DFT results

Ti_ad on free-standing ML β-Sb by dielectric-dependent range-separated hybrid r2SCAN → lowest-energy charge state for a mid-gap Fermi level 0.00 e, upper limit of the stable charge-state range 1 e, stable charge state, min. -1 e
a-InGaZnO (In:Ga:Zn = 2:1:2), O atom (bonded to 3 In and 1 Zn; 3.51 Å from the defect) at interstitial H (charge -1; as a hydroxyl; nearest metals Zn at 2.3 Å, Zn at 2.4 Å, In at 2.5 Å, In at 2.7 Å and In at 3.3 Å) by r2SCAN (remark: not checked against measurements; a learned potential made the glass; metals trap two of the electrons, and in HSE06 such forms are almost never as stable as charge +1; includes a lasting rearrangement of the glass; without the cell's charged background, about 0.2 eV higher per unit of positive charge; with the core hole its sign may differ) → initial-state O 1s core-level shift (CLS) from the mean O binding energy in the defect-free film -0.22 eV, ΔEB(O 1s, initial state) with respect to the same site in the defect-free cell -0.23 eV
gas-phase dissociation SiH(NMe2)2⁻ → SiH(NMe2) + NMe2⁻ by ωB97M-V//ωB97X-D3(BJ) (remark: not checked against measurements) → fragmentation energy at 0 K 2.73 eV
bare W(110) surface, reaction HfCp2Me2 → Hf(C5H5)2Me* + Me* (HfCp2Me2 = bis(cyclopentadienyl)dimethylhafnium) at a full inhibitor layer of aniline (bound by aniline → C6H6N* + ½ H2; 2.0 per nm²), less one molecule per cell,, 1.48 nm² periodic slab model by rev-vdW-DF2//r2SCAN+rVV10 (remark: not checked against measurements) → reaction energy with the products still adsorbed, referenced to the separated reactants -0.93 eV
amorphous InGaZnO4 capped with amorphous SiO2 (model no. 2), O atom (bonded to 1 H at 0.97 Å and 2 Ga at 1.95 Å; bonded to the added H; 4.1 Å into the amorphous InGaZnO4 from the interface) at N on O's site with added H (charge +4; spin moment 2 μB; 2.6 Å into the amorphous InGaZnO4 from the interface) in a stack by PBEsol ΔSCF on HSE06 geometries (remark: atoms' shifts narrowly missed their lab check; one small model of the interface; includes a wider rearrangement of the stack) → initial-state part of the defect-induced O 1s BE shift (same atom, with vs. without the defect) 1.57 eV, final-state term of ΔEB(O 1s) relative to the same atom in the defect-free model 0.80 eV
diamond cubic silicon in Fd-3m, no. 227, Se_Si-O_i, in the q = +2 charge state by r2SCAN (remark: such values missed their lab check; one k-point can split like atoms by about 0.3 eV; the frozen core may make Si's shifts 10 to 20% too large) → Si 2p ΔBE (initial state, defective minus perfect crystal, 2-atom average at 3.8 Å from the defect center) 0.30 eV, Si 2p ΔBE (initial state, defective minus perfect crystal, 2-atom average at 4.5 Å from the defect center) 0.62 eV, initial-state Si 2p BE shift vs. pristine bulk (one atom, 4.7 Å from defect center) 0.27 eV, initial-state Si 2p BE shift vs. pristine bulk (one atom, 4.8 Å from defect center) 0.64 eV, initial-state Si 2p BE shift vs. pristine bulk (one atom, 5.2 Å from defect center) 0.56 eV
aqueous Si-F bond breaking on post-halogen-etch Si (Si(SiH3)3-F cluster) with H3PO4 as the attacking species, 3 extra explicit H2O, [etchant] = 1 M, associative pathway by PBE0-D3(BJ)/SMD//B3LYP-D4 (remark: this method missed its lab check) → ΔG‡(25 °C, largest rise from reactants or any earlier minimum) 65.6 kJ/mol, lg(k/s⁻¹) per bond from Eyring theory at 25 °C and c(etchant) = 1 mol/L 1.3
amorphous hydrogenated silicon nitride (SiN:H) with 20 atomic percent hydrogen (simulation cell Si44N62H26), reaction Si-H + NH3 → Si-NH2 + H2 of one molecule with one Si-H bond, at one Si–H bond of length 1.49 Å chosen for an energetically low product, with nearest neighbours 1 H and 3 N for the attacked atom and 1 Si for the leaving atom by PBE0-D3(BJ) on r2SCAN+rVV10 geometries (remark: the same calculation in r2SCAN+rVV10 missed its lab check on reaction energies; the glass is a bond-switching model; other bonds change too) → ΔE_rxn (vs. free molecule + empty glass, by-product removed to the gas phase, negative = favourable) -0.87 eV
β-Si3N4 (0001) with surface densities of 6.0 nm⁻² for OH and 6.0 nm⁻² for NH, surface O atom (bonded to H and Si; accepting an H bond from N, donating an H bond to N; level with the surface's top heavy atom; one of 9 alike) by r2SCAN+rVV10 (remark: the surface is metastable, as it has a lower form) → O–H bond length 0.97 Å, O–Si bond length 1.63 Å, H-bond distance as acceptor, measured to the H on the donor N 2.20 Å, H···A contact length of the donated hydrogen bond (A = N) 2.00 Å
clean Si0.25Ge0.75(001)-2×1, band of the Si-H stretch of SiH3 bonded to Si (the lower in wavenumber of 2 such; one mode per cell) at the reacting site after the step Si2H6(g) → Si2H5* + H* (at the two atoms of one dimer (bare Si and bare Si)), slab model with a cell area of 2.5 nm² by r2SCAN+rVV10 (remark: not checked against measurements; this method's intensities are noisy on Si and Ge, and weak ones by twofold or more; the product may have lower forms) → surface-normal component of the infrared intensity per cell 57 km/mol
pseudomorphic Re/Rh(111) by r2SCAN+rVV10 → epitaxial strain vs. relaxed hcp (0001) of the film material (tension > 0) -2.6 %
a bilayer of H-MoSTe (Te-Mo-S from the bottom) on WSe2 in AbA BcB stacking, sites lettered from the bottom, anions in capitals, strained to a common lattice by rev-vdW-DF2 in Quantum ESPRESSO on VASP's geometries (remark: not checked against measurements; a Janus layer's step is sensitive to this code's pseudopotentials) → potential step (top vacuum minus bottom vacuum) -1369.1 mV
monoclinic ZrO2(-111) hydroxylated to 4.5 bridged OH groups/nm², surface Zr atom (bonded to 6 O; 1.8 Å below the adsorbate-free surface's top heavy atom) beside reacted HfCp(NMe2)3 (turned into C11H24HfN3 (with H from the slab, on O)), adsorbate coverage of 0.75 per nm² by r2SCAN on r2SCAN+rVV10 geometries (remark: other products may be lower) → Bader charge on Zr in the ground state 2.61 e
W-O bond breaking by NH3(aq) in WO3 modeled as a WO2(OH)-OWO2OH cluster, 3 extra explicit H2O, [etchant] = 1 M, incoming ligand coordinates to the metal first by r2SCAN-D4/SMD//B3LYP-D4 (remark: this method missed its lab check; the change with temperature is unreliable; the metal has fewer neighbors than in many solids, so may react far more easily than its film; the metal may hold too few waters; ωB97M-V's barriers on metals are below measured ones; forms with a further bridge, which can be much lower, were left out) → lg(k/s⁻¹) per bond from Eyring theory at 80 °C and c(etchant) = 1 mol/L 1.5
zinc-blende Si0.5Ge0.5, V_Ge-O_i, an ordered alloy, charge 0, atom: Si with 1 O at 1.69 Å and 3 Ge at 2.39 to 2.53 Å, 1.7 Å from the defect by PBEsol ΔSCF on r2SCAN geometries (remark: such values missed their lab check; one k-point can split like atoms by about 0.3 eV; the frozen core may make Si's shifts 10 to 20% too large; less sure, as charge may have moved towards the hole) → Si 2p core-electron binding energy shift (ΔCEBE) relative to the pristine lattice 0.91 eV
dissociative electron attachment to gas-phase GeF3 yielding F⁻ and GeF2 by PBE0-D3(BJ)//ωB97X-D3(BJ) (remark: not checked against measurements) → thermodynamic threshold (T = 0 K) -0.37 eV